- Sr4S3Se [Pm-3m]: r2SCAN mean electron effective mass 0.41 m_e
- CsRbGeCl4 [I4mm], +2% uniaxial strain along [110]: r2SCAN calculated band gap 1.75 eV
- TaNiSi [F-43m], +2% biaxial strain in the (001) plane: HISS calculated band gap 0.00 eV
- K3Na6As2P [Immm, no. 71], -1.5% isotropic strain within the (010) plane: HSE06 calculated band gap 1.41 eV
- CsZnAs [P4/nmm, no. 129]: HSEsol calculated band gap 0.41 eV
- 3R-MoSSe [R3m], +1.5% biaxial strain in the (0001) plane, other dimensions held: GFN1-xTB (tight binding) (remark: doubtful: it relaxed to a cell whose proportions differ from the given one's by over 8%) calculated smallest direct gap 1.156 eV
- BePb3S2Te2 [R3m, no. 160]: r2SCAN mean electron effective mass 0.68 m_e
- Zr2InS4 [P2/m, no. 10]: PBEsol volume 24.3 Å³/atom
- VSnS2Se2 [P-3m1], on the lattice of NbSnS2Se2: rVV10+SOC net magnetic moment 0.18 μB/atom
- barium nickel trioxide [P6_3mc, no. 186], ε_[1-100] = +2.4%, uniaxial: PBEsol energy relative to the unstrained cell 3.029 meV/atom, uniaxial stress, positive in tension 3.053 GPa
- Rb2AsBr5 [I4mm, no. 107]: M06-SX calculated band gap 3.65 eV
- La2ScRhZn2 [I4/mmm, no. 139]: LDA (remark: doubtful: it includes the strain energy of another functional's geometry) energy of mixing from Sc3RhZn2 and La3RhZn2 in the P4/mmm structure 67.33 meV/atom
- NaCaAt3 [P6_3/mmc, no. 194]: HSEsol calculated smallest direct gap 2.411 eV
- Ta2Fe [P-3m1], at 2.5 GPa: HSE06 lowest optical phonon at the zone centre (negative if imaginary) 141.4 cm⁻¹
- MgLuAlO4 [Imma, no. 74], ε_[010] = -1%, uniaxial: r2SCAN energy relative to the unstrained cell 0.752 meV/atom, uniaxial stress, positive in tension -2.097 GPa
- BaSr2CaSe4 [P2/m, no. 10]: r2SCAN (remark: without LO-TO splitting) highest zone-center phonon frequency 187 cm-1
- La3NiAl5 [P-62m, no. 189]: HSE06 bulk modulus 68 GPa
- double perovskite Ba2ScTaO6 [Fm-3m]: PBEsol formation energy -3.30 eV/atom
- In2SbTe [P4/mmm, no. 123]: PBEsol (remark: without LO-TO splitting) highest zone-center phonon frequency 139 cm-1
- Nb4Rh [I4/m, no. 87]: SevenNet-l3i5 (machine-learned potential) lowest optical phonon at the zone centre (negative if imaginary) 105.5 cm⁻¹
- RbKLi2Se2 [P4mm, no. 99], -1.5% isotropic strain within the (110) plane: LDA static dielectric constant 7.9
- germanium ditelluride [Fdd2, no. 43]: WC calculated smallest direct gap 0.705 eV
- InAlSb2 [R3m]: HSE06 calculated smallest direct gap 1.032 eV
- Rb5NaO2Te [P4/mmm, no. 123]: PBEsol (remark: doubtful) static dielectric constant 8.4